Relaxed structures from a DFT study of S on Zn's site at the S core of the 30° Shockley partial in ZnS (F-43m)

They can include metastable forms and reference structures, such as a clean host or a free molecule. Learned potentials proposed many of the starting structures, and made any amorphous part.

The defect in the dipole's cell (S289Zn287, charge +1, net moment 1 μB), relaxed in r2SCAN:
576
Lattice="20.4859 -18.6917 0.9476 19.2474 18.6917 -1.1336 0 0 15.2456" pbc="T T T"
S 10.458 8.95 -0.536
Zn 25.903 9.754 -0.532
S 12.693 12.057 -0.452
S 25.896 12.063 -0.498
S 14.929 5.826 -0.381
S 21.556 5.833 -0.357
Zn 23.735 6.633 -0.421
S 17.108 8.935 -0.389
S 23.715 8.952 -0.443
Zn 12.672 9.7 -0.447
Zn 19.307 9.715 -0.389
S 19.315 12.05 -0.374
Zn 14.912 12.811 -0.383
Zn 21.516 12.844 -0.406
Zn 21.612 3.507 -0.27
Zn 17.125 6.595 -0.349
S 21.547 15.174 -0.343
Zn 17.181 15.944 -0.302
S 24.017 -0.4 -0.071
Zn 19.59 0.39 -0.093
Zn 26.147 0.441 -0.101
Zn 12.969 0.346 -0.048
S 15.375 -3.503 0.14
S 22.002 -3.499 0.093
Zn 17.552 -2.719 0.081
Zn 24.196 -2.738 0.12
S 26.525 -6.587 0.245
S 28.749 -3.436 0.226
S 13.265 -6.646 0.345
Zn 28.736 -5.822 0.319
Zn 11.009 -2.703 0.33
Zn 8.847 -5.839 0.532
Zn 30.99 -2.771 0.544
S 8.828 -3.543 0.591
S 35.444 -3.534 0.629
Zn 4.505 -2.71 0.731
S 4.591 -0.378 0.846
S 31.182 -0.394 0.811
S 37.78 -0.406 0.757
Zn 35.612 0.389 0.802
Zn 2.431 0.418 0.913
S 35.757 2.717 0.983
Zn 4.854 3.524 1.108
Zn 31.475 3.601 1.113
S 31.455 5.895 1.177
Zn 29.253 0.628 1.321
Zn 7.123 6.625 1.294
S 9.416 2.672 1.362
S 29.259 2.873 1.351
S 11.584 5.815 1.44
Zn 27.025 6.686 1.355
S 27.018 8.989 1.363
Zn 24.808 12.862 1.416
Zn 11.618 3.453 1.502
S 24.857 5.858 1.482
Zn 13.789 6.58 1.509
Zn 20.44 6.614 1.548
S 13.785 8.932 1.465
S 20.418 8.944 1.515
Zn 15.993 9.699 1.512
Zn 22.61 9.737 1.468
S 16.011 12.044 1.522
S 22.611 12.062 1.491
Zn 18.219 12.825 1.534
Zn 9.729 0.31 1.582
S 16.133 2.723 1.63
S 22.735 2.72 1.644
Zn 18.316 3.499 1.649
Zn 24.886 3.543 1.562
S 18.252 5.832 1.563
S 18.262 15.163 1.598
Zn 20.472 15.966 1.572
S 20.719 -0.395 1.828
S 27.321 -0.381 1.833
Zn 16.314 0.393 1.815
Zn 22.886 0.396 1.817
S 14.159 -0.396 1.857
S 23.102 -15.94 2.038
S 18.68 -3.499 1.993
S 25.354 -3.483 2.045
Zn 14.262 -2.714 2.046
Zn 20.865 -2.726 1.985
Zn 18.721 -15.169 2.06
S 18.772 -12.838 2.129
S 25.384 -12.822 2.142
Zn 20.982 -12.051 2.108
S 20.992 -9.714 2.124
Zn 23.2 -8.943 2.137
S 16.557 -6.61 2.132
S 23.186 -6.598 2.097
Zn 18.747 -5.829 2.085
Zn 25.39 -5.839 2.138
Zn 27.562 -2.748 2.094
Zn 14.419 -12.039 2.208
S 14.398 -9.729 2.239
S 27.623 -9.711 2.22
Zn 16.592 -8.933 2.16
S 29.849 -6.592 2.244
Zn 12.152 -5.853 2.249
S 12.112 -3.553 2.202
Zn 29.838 -8.962 2.302
Zn 9.973 -8.936 2.379
S 9.956 -6.63 2.416
Zn 32.075 -5.871 2.397
S 32.113 -3.509 2.454
Zn 34.355 -2.764 2.538
Zn 7.774 -2.703 2.515
S 5.573 -3.511 2.62
S 7.819 -0.398 2.737
S 34.491 -0.416 2.7
Zn 5.702 0.446 2.743
Zn 32.359 0.43 2.738
Zn 38.885 0.4 2.672
S 1.324 -0.387 2.81
Zn 34.708 3.526 2.899
S 32.492 2.739 3.003
S 5.955 2.766 3.026
Zn 30.356 6.672 3.096
Zn 8.225 3.481 3.173
S 8.228 5.837 3.208
S 28.148 5.923 3.247
Zn 28.12 3.637 3.268
Zn 10.453 6.573 3.328
S 10.458 8.94 3.273
Zn 25.906 9.762 3.277
S 25.901 12.075 3.31
S 12.792 2.708 3.448
S 14.921 5.826 3.429
Zn 23.738 6.639 3.391
S 17.105 8.935 3.421
S 23.718 8.959 3.368
Zn 12.671 9.694 3.364
Zn 19.305 9.716 3.421
S 12.692 12.051 3.36
S 19.316 12.052 3.436
Zn 14.911 12.808 3.428
Zn 21.517 12.847 3.402
S 26.008 2.747 3.472
Zn 14.984 3.485 3.516
Zn 21.618 3.511 3.543
S 21.559 5.837 3.456
Zn 17.121 6.596 3.46
S 21.552 15.179 3.467
Zn 17.181 15.944 3.51
S 19.445 2.72 3.568
S 10.913 -0.442 3.67
S 17.439 -0.392 3.733
S 24.015 -0.399 3.741
Zn 19.607 0.393 3.724
Zn 26.145 0.442 3.71
Zn 13.034 0.385 3.755
Zn 22.008 -15.162 3.943
S 22 -3.498 3.904
Zn 17.56 -2.72 3.893
Zn 24.194 -2.737 3.931
S 19.791 -15.958 3.962
S 22.069 -12.825 4.014
Zn 24.285 -12.05 4.042
Zn 17.692 -12.049 4.042
Zn 19.889 -8.94 4.03
S 19.862 -6.605 3.995
Zn 15.446 -5.829 4.038
Zn 22.06 -5.837 3.995
S 15.386 -3.509 3.951
S 28.749 -3.434 4.038
S 15.488 -12.845 4.104
S 17.688 -9.721 4.062
S 24.306 -9.703 4.051
Zn 13.293 -8.952 4.149
Zn 26.518 -8.939 4.114
S 13.267 -6.644 4.137
S 26.523 -6.58 4.06
Zn 28.736 -5.82 4.132
Zn 11.012 -2.71 4.105
S 11.088 -9.717 4.265
Zn 8.857 -5.844 4.334
S 8.842 -3.537 4.4
S 35.444 -3.536 4.441
Zn 30.99 -2.771 4.356
Zn 4.508 -2.702 4.534
S 4.589 -0.367 4.649
S 31.181 -0.394 4.622
S 37.785 -0.406 4.575
Zn 35.616 0.388 4.617
Zn 9.029 0.346 4.736
Zn 2.423 0.418 4.722
S 35.758 2.717 4.797
Zn 4.839 3.53 4.921
Zn 31.475 3.601 4.925
S 31.453 5.896 4.988
Zn 29.252 0.628 5.131
S 9.324 2.68 5.098
Zn 7.122 6.614 5.099
S 29.259 2.872 5.161
Zn 27.024 6.681 5.164
S 27.017 8.984 5.17
Zn 24.805 12.854 5.224
Zn 11.576 3.395 5.301
S 11.563 5.774 5.25
S 24.856 5.855 5.293
Zn 13.769 6.56 5.321
S 13.777 8.916 5.277
S 20.413 8.941 5.325
Zn 15.985 9.69 5.323
Zn 22.606 9.734 5.278
S 16.007 12.037 5.333
S 22.607 12.06 5.3
Zn 18.216 12.821 5.344
S 16.126 2.717 5.442
Zn 24.886 3.541 5.373
S 18.245 5.828 5.373
Zn 20.435 6.611 5.358
S 18.263 15.161 5.409
Zn 20.473 15.964 5.381
S 22.735 2.718 5.458
Zn 18.311 3.495 5.46
S 20.72 -0.396 5.649
S 27.32 -0.38 5.644
Zn 16.317 0.387 5.622
Zn 22.887 0.395 5.632
S 14.161 -0.402 5.666
S 23.095 -15.94 5.848
S 18.679 -3.5 5.81
Zn 14.262 -2.725 5.848
Zn 20.866 -2.728 5.799
Zn 18.722 -15.17 5.877
S 18.772 -12.839 5.943
Zn 20.981 -12.052 5.925
S 20.991 -9.715 5.938
S 16.555 -6.61 5.945
S 23.185 -6.598 5.91
Zn 18.746 -5.83 5.898
S 25.352 -3.482 5.857
Zn 27.561 -2.748 5.906
S 25.381 -12.82 5.953
Zn 14.418 -12.039 6.018
S 14.396 -9.728 6.046
S 27.623 -9.72 6.028
Zn 16.591 -8.934 5.972
Zn 23.198 -8.943 5.954
Zn 12.16 -5.862 6.041
Zn 25.388 -5.837 5.953
S 12.113 -3.564 5.989
Zn 29.838 -8.968 6.112
S 29.849 -6.598 6.054
Zn 9.977 -8.956 6.181
S 9.966 -6.652 6.21
Zn 32.074 -5.876 6.208
S 32.112 -3.512 6.265
Zn 34.353 -2.766 6.349
Zn 7.778 -2.734 6.322
S 5.572 -3.514 6.427
S 7.793 -0.413 6.526
S 34.489 -0.418 6.51
Zn 32.358 0.431 6.549
Zn 38.897 0.397 6.49
S 1.342 -0.388 6.633
Zn 5.667 0.432 6.564
Zn 34.706 3.527 6.711
S 32.49 2.739 6.815
S 5.935 2.75 6.836
Zn 30.354 6.67 6.908
Zn 8.191 3.475 6.973
S 8.223 5.826 7.013
Zn 28.12 3.635 7.079
S 28.146 5.921 7.058
Zn 10.45 6.564 7.138
S 10.456 8.931 7.083
Zn 25.899 9.74 7.085
S 25.891 12.053 7.117
S 12.763 2.681 7.249
S 14.908 5.812 7.24
Zn 23.732 6.628 7.201
S 17.098 8.926 7.232
S 23.71 8.947 7.178
Zn 12.669 9.688 7.175
Zn 19.298 9.709 7.231
S 12.69 12.046 7.17
S 19.309 12.045 7.247
Zn 14.909 12.804 7.239
Zn 21.51 12.838 7.211
S 26.008 2.745 7.284
Zn 14.958 3.471 7.321
S 21.552 5.829 7.266
Zn 17.109 6.586 7.27
S 21.547 15.172 7.278
Zn 17.179 15.941 7.321
S 19.436 2.714 7.38
Zn 21.61 3.504 7.355
S 10.962 -0.569 7.467
Zn 19.593 0.386 7.54
Zn 26.147 0.44 7.522
S 17.418 -0.395 7.556
S 24.017 -0.401 7.554
Zn 13.003 0.357 7.558
S 22.001 -3.5 7.717
Zn 17.554 -2.723 7.706
Zn 24.194 -2.739 7.745
S 19.799 -15.96 7.777
Zn 22.018 -15.167 7.765
S 22.073 -12.829 7.83
Zn 19.887 -8.941 7.843
S 19.861 -6.607 7.807
Zn 22.059 -5.839 7.809
S 15.375 -3.507 7.767
S 28.748 -3.437 7.849
S 15.485 -12.844 7.915
Zn 24.29 -12.059 7.864
Zn 17.69 -12.05 7.855
S 17.686 -9.722 7.874
S 24.307 -9.711 7.865
Zn 26.519 -8.946 7.925
S 13.262 -6.649 7.942
S 26.523 -6.585 7.87
Zn 15.441 -5.831 7.852
Zn 28.735 -5.822 7.942
Zn 11.037 -2.772 7.94
Zn 13.291 -8.958 7.957
S 11.084 -9.719 8.079
Zn 8.86 -5.915 8.128
S 8.857 -3.611 8.175
Zn 30.989 -2.772 8.167
S 35.442 -3.539 8.252
Zn 4.502 -2.725 8.344
Zn 9.14 0.412 8.316
S 31.181 -0.395 8.433
S 37.78 -0.409 8.382
Zn 35.612 0.389 8.426
S 4.626 -0.386 8.497
Zn 2.443 0.41 8.552
S 35.758 2.717 8.607
Zn 31.474 3.601 8.737
Zn 4.867 3.512 8.765
S 31.451 5.895 8.801
Zn 29.252 0.627 8.943
S 9.312 2.67 8.896
Zn 7.13 6.606 8.919
S 29.258 2.871 8.973
Zn 27.021 6.674 8.975
S 27.011 8.977 8.982
Zn 24.787 12.809 9.037
Zn 11.563 3.399 9.101
S 11.558 5.772 9.062
S 24.852 5.85 9.104
Zn 13.766 6.557 9.135
S 13.775 8.913 9.089
S 20.404 8.93 9.136
Zn 15.983 9.687 9.136
Zn 22.597 9.716 9.09
S 16.005 12.033 9.145
S 22.59 12.042 9.111
Zn 24.883 3.537 9.185
S 18.237 5.819 9.182
Zn 20.427 6.6 9.169
Zn 18.213 12.817 9.157
S 18.259 15.157 9.219
Zn 20.468 15.959 9.195
S 16.104 2.708 9.251
S 22.732 2.715 9.268
Zn 18.295 3.485 9.27
Zn 16.288 0.378 9.449
Zn 22.885 0.392 9.443
S 14.114 -0.41 9.505
S 20.718 -0.4 9.458
S 27.32 -0.383 9.456
S 18.678 -3.504 9.62
Zn 20.865 -2.731 9.61
S 23.115 -15.949 9.668
Zn 18.722 -15.17 9.688
Zn 20.981 -12.052 9.738
S 20.991 -9.716 9.75
S 23.186 -6.601 9.722
Zn 18.744 -5.833 9.709
S 25.353 -3.487 9.669
Zn 27.561 -2.75 9.717
Zn 14.268 -2.737 9.676
S 18.772 -12.839 9.754
S 25.39 -12.837 9.771
Zn 14.415 -12.038 9.83
S 27.625 -9.726 9.837
Zn 16.588 -8.936 9.783
Zn 23.199 -8.946 9.767
S 16.551 -6.613 9.756
Zn 25.39 -5.843 9.766
S 12.123 -3.612 9.823
S 14.392 -9.727 9.859
Zn 29.838 -8.969 9.923
S 29.848 -6.599 9.864
Zn 12.161 -5.914 9.863
Zn 9.971 -8.964 10.001
S 9.952 -6.658 10.038
Zn 32.073 -5.875 10.018
S 32.111 -3.512 10.075
Zn 7.771 -2.963 10.102
S 7.852 -0.583 10.1
S 5.542 -3.557 10.239
Zn 34.353 -2.766 10.159
S 34.488 -0.417 10.32
Zn 38.886 0.399 10.295
S 1.326 -0.394 10.436
Zn 5.682 0.433 10.429
Zn 32.357 0.43 10.36
Zn 34.705 3.528 10.522
S 32.489 2.739 10.626
S 6.006 2.723 10.664
Zn 30.352 6.669 10.723
S 8.235 5.825 10.822
Zn 8.296 3.452 10.893
Zn 28.119 3.634 10.892
S 28.144 5.92 10.871
S 10.459 8.942 10.892
Zn 25.896 9.732 10.901
S 25.881 12.043 10.935
Zn 10.454 6.573 10.96
Zn 23.73 6.624 11.013
S 17.1 8.926 11.043
S 23.706 8.942 10.99
Zn 12.671 9.695 10.986
Zn 19.3 9.707 11.044
S 12.692 12.052 10.981
Zn 14.911 12.808 11.05
Zn 21.509 12.834 11.029
S 12.733 2.719 11.078
S 26.007 2.744 11.095
Zn 14.953 3.474 11.136
S 14.911 5.816 11.051
S 21.55 5.827 11.076
Zn 17.113 6.585 11.081
S 19.308 12.043 11.059
S 21.542 15.165 11.088
Zn 17.179 15.942 11.132
S 10.898 -0.692 11.183
S 19.433 2.712 11.187
Zn 21.608 3.502 11.165
Zn 19.593 0.386 11.348
Zn 26.146 0.439 11.333
S 17.421 -0.4 11.36
S 24.016 -0.402 11.365
Zn 13.007 0.448 11.383
S 22 -3.5 11.528
Zn 17.559 -2.726 11.519
S 19.8 -15.96 11.586
Zn 22.02 -15.167 11.576
S 22.076 -12.83 11.639
S 19.86 -6.607 11.618
Zn 22.058 -5.839 11.619
S 15.383 -3.518 11.582
Zn 24.194 -2.74 11.555
S 15.484 -12.844 11.727
Zn 24.296 -12.062 11.677
Zn 17.689 -12.049 11.665
S 17.684 -9.722 11.685
S 24.311 -9.714 11.675
Zn 26.526 -8.956 11.74
Zn 19.886 -8.941 11.654
S 26.526 -6.593 11.682
Zn 15.441 -5.84 11.666
S 28.748 -3.438 11.66
S 9.072 0.055 11.719
Zn 13.29 -8.964 11.777
S 13.262 -6.655 11.773
Zn 28.735 -5.825 11.753
Zn 10.998 -2.952 11.769
S 11.082 -9.72 11.897
Zn 8.841 -5.913 11.968
S 8.801 -3.601 12.041
Zn 30.989 -2.773 11.978
S 35.442 -3.537 12.062
Zn 4.501 -2.732 12.176
S 31.18 -0.395 12.244
S 37.779 -0.407 12.192
Zn 35.611 0.388 12.237
S 4.592 -0.399 12.284
Zn 2.43 0.414 12.346
S 35.757 2.717 12.417
Zn 31.473 3.601 12.548
Zn 4.883 3.499 12.576
S 31.452 5.896 12.614
Zn 7.151 6.581 12.744
Zn 29.252 0.628 12.754
S 9.411 2.832 12.806
S 29.257 2.872 12.785
Zn 27.022 6.678 12.789
S 27.013 8.98 12.797
S 11.603 5.853 12.88
S 24.853 5.852 12.916
S 13.793 8.946 12.901
S 20.409 8.934 12.948
Zn 15.999 9.705 12.948
Zn 22.601 9.723 12.903
S 22.597 12.046 12.925
Zn 24.794 12.834 12.857
Zn 11.586 3.488 12.988
Zn 24.883 3.539 12.996
S 18.242 5.822 12.994
Zn 13.801 6.599 12.952
Zn 20.432 6.604 12.981
S 16.012 12.047 12.956
Zn 18.221 12.825 12.97
S 18.263 15.163 13.031
Zn 20.473 15.963 13.007
S 16.11 2.713 13.057
S 22.732 2.716 13.078
Zn 18.3 3.488 13.079
Zn 16.278 0.383 13.24
S 14.104 -0.403 13.269
S 20.719 -0.398 13.266
S 27.32 -0.382 13.267
Zn 22.885 0.393 13.253
S 18.68 -3.503 13.433
Zn 20.866 -2.729 13.421
S 23.12 -15.948 13.472
Zn 18.721 -15.17 13.497
Zn 20.981 -12.052 13.545
S 23.186 -6.599 13.531
Zn 18.745 -5.832 13.521
S 25.354 -3.486 13.479
Zn 14.254 -2.729 13.471
Zn 27.562 -2.75 13.528
S 18.771 -12.839 13.563
S 25.4 -12.844 13.577
Zn 14.416 -12.039 13.643
S 20.991 -9.715 13.558
Zn 16.589 -8.936 13.596
Zn 23.199 -8.944 13.574
S 16.554 -6.613 13.571
Zn 25.391 -5.841 13.573
S 14.394 -9.728 13.676
S 27.63 -9.74 13.653
Zn 29.838 -8.969 13.735
S 29.849 -6.598 13.676
Zn 12.156 -5.894 13.693
S 12.116 -3.594 13.664
Zn 9.97 -8.953 13.818
Zn 32.074 -5.874 13.83
S 9.952 -6.647 13.861
S 32.112 -3.511 13.887
Zn 34.353 -2.765 13.971
Zn 7.73 -2.692 13.968
S 5.55 -3.547 14.059
S 7.829 -0.445 14.136
S 34.488 -0.417 14.132
Zn 38.89 0.399 14.105
S 1.33 -0.39 14.243
Zn 5.745 0.386 14.199
Zn 32.357 0.43 14.171
Zn 34.706 3.526 14.332
S 32.49 2.738 14.437
S 5.976 2.728 14.481
Zn 30.354 6.674 14.534
Zn 8.262 3.419 14.661
Zn 28.12 3.637 14.704
S 8.232 5.82 14.678
S 28.146 5.923 14.684
Zn 10.445 6.58 14.764
S 12.793 2.698 14.889
S 26.008 2.746 14.906
S 19.437 2.718 14.997
Zn 14.972 3.48 14.955
S 10.893 -0.503 15.086
S 17.416 -0.392 15.158
S 19.798 -15.959 15.394
Zn 22.019 -15.166 15.377
S 22.075 -12.828 15.446
S 19.863 -6.606 15.429
Zn 22.06 -5.838 15.429
S 15.486 -12.845 15.538
Zn 24.295 -12.059 15.474
Zn 17.691 -12.05 15.476
S 17.687 -9.722 15.496
S 24.31 -9.71 15.482
Zn 19.888 -8.94 15.464
Zn 26.524 -8.949 15.542
Zn 15.441 -5.826 15.476
Zn 13.292 -8.954 15.591
S 11.085 -9.714 15.709
